crystal & symmetry & system & theory & remark & result \\
\hline
pristine monoclinic HfO2(-111) & - & C atom (bonded to 4 F) of intact adsorbed CF4, adsorbed at a surface density of 0.76 × 10¹⁴ per cm² & r²SCAN on r²SCAN+rVV10 geometries & less sure, as electrons probably drifted into a level that the hole pulls down & Bader charge of C (with the core hole, counting its charge) 1.54 e; adsorbate's gain of Bader electrons with the core hole (which overstates the charge transfer) 0.11 \\
diamond cubic silicon & Fd-3m, #227 & point defect Mn(Si), total spin moment of 4 μB in the -1 charge state and 5 μB in the -2 charge state & HISS & such values missed their lab check & vertical emission energy if radiative (electron capture at charge -1) 0.16 eV; vertical photoionization energy (electron release from charge -2) 0.39 eV; vertical emission energy if radiative (hole capture at charge -2) 1.03 eV; vertical photoionization energy (hole release from charge -1) 1.26 eV \\
wurtzite ZnO & P63mc & Cu on Zn's site, charge +1, spin 1, about C1 symmetry, nucleus: Cu with 4 O at 1.88 to 1.91 Å, part of the defect and with the most spin & DD-PBE0 on HSE06 geometries & - & net spin on the atom (in its Voronoi cell) 0.993 electrons \\
the gas-phase dissociation Sr(OH) → Sr + OH & - & - & r²SCAN-D4//ωB97X-D3(BJ) & not checked against measurements & bond dissociation energy at 0 K 4.32 eV \\
gas-phase dissociation ZnMe(iBu) → ZnMe + iBu & - & - & PBE0-D3(BJ)//ωB97X-D3(BJ) & not checked against measurements & bond dissociation energy at 0 K 2.85 eV \\
first transition state of the Si-N bond-breaking wet-etch reaction of Si(NH2)F2-NHSiH3 (SiN_x cluster model) with aqueous OH⁻ & - & 3 further explicit waters, etchant at 1 mol/L, associative path; at this point: Si-O forms and H transfer & B3LYP-D4/C-PCM & - & Si-N distance (bond to the leaving group) 1.685 Å; magnitude of the imaginary frequency 56 cm-1; Si-O distance (forming bond) 2.788 Å; angle between the forming bond and the bond to the leaving group 80 degrees \\
RhAl(110) slab with Al/Rh termination and a NO adsorbate layer & - & A = 1.01 nm² & optB88-vdW//rev-vdW-DF2 & not checked against measurements & mean adsorption energy per adsorbate (negative if bound) (1.0 per nm²) -1.64 eV; mean adsorption energy per adsorbate (negative if bound) (4.0 per nm²) -1.56 eV; mean adsorption energy per adsorbate (negative if bound) (5.9 per nm²) -1.54 eV; mean adsorption energy per adsorbate (negative if bound) (7.9 per nm²) -1.55 eV; mean adsorption energy per adsorbate (negative if bound) (11.9 per nm²) -1.41 eV; mean adsorption energy per adsorbate (negative if bound) (13.8 per nm²) -1.25 eV \\
SiH2 adsorbed on the clean Rh(111) surface & - & coverage 1.01 per nm², reacted: split into SiH (on Rh) and H (on Rh), 1 Si-H bond opened & r²SCAN+rVV10 & this method missed its lab check; other products may be lower & reactive adsorption energy from the gas (negative if exothermic) -5.43 eV \\
zinc telluride (ZnTe) & F-43m, #216 & point defect Sb(Zn) & DD-RSH-CAM & - & zero phonon line (hole capture at charge 0) 1.48 eV; relaxation energy (hole capture at charge 0) 0.38 eV; mean phonon energy (hole capture at charge 0) 11 meV; lower bound on the Huang Rhys factor (hole capture at charge 0) 33.8; classical barrier to nonradiative capture (hole capture at charge 0) 0.79 eV; emission peak if radiative (hole capture at charge 0) 1.10 eV \\
dissociative electron attachment to gas-phase (CF3)2CHOH yielding rearranged CF3CHOH⁻ and CF3 & - & parent molecule: hexafluoroisopropanol & r²SCAN-D4//ωB97X-D3(BJ) & not checked against measurements & thermochemical threshold energy at 0 K 1.19 eV \\
am-Ga2O3 & - & Ga atom (neighbours O at 1.84, 1.86 and 1.89 Å; H at 1.81 Å; nearest metal Ga at 2.73 Å; 1.75 Å from the defect) at an O vacancy holding one H (charge 0; as H on metal; the missing O was bonded to 3 Ga; nearest metals Ga at 1.7 Å, Ga at 1.8 Å, Ga at 1.9 Å, Ga at 3.3 Å and Ga at 3.3 Å) & LAK on r²SCAN geometries & a learned potential made the glass; this form is never the stable one in HSE06 & net s spin on the atom (in its PAW sphere) 0.015 electrons; net p spin on the atom (in its PAW sphere) 0.020 electrons; net d spin on the atom (in its PAW sphere) 0.013 electrons \\
one H2 molecule on free-standing monolayer h-BN with a divacancy & - & - & HSE06-D3(BJ) on r²SCAN+rVV10 geometries & r2SCAN+rVV10 missed its lab check on the few such cases measured; the molecule can also react with the sheet & adsorption energy (in its physisorption well, negative if bound) -0.064 eV \\